Computed values

| Compound | Symmetry | Method | Bulk modulus [GPa] |
|---|---|---|---|
| Ge2Mg2STe3 | P4/mmm | SevenNet-0 (machine-learned potential) | 51 |
| Zr5AlC2 | P-6m2 | PET-OMat-S (machine-learned potential) | 112 |
| Ga2AlP2As | Pmm2 | PET-MAD-S 1.6 (machine-learned potential) | 73 |
| La2PdNiSn2 | P-6m2 | hybrid DFT (HSE06) | 72 |